r2SCAN gives Zr4Co4NiPd in Pmmn (2 + 2 superlattice) an average nearest-neighbor distance around Pd (CN = 4) of 2.528 Å.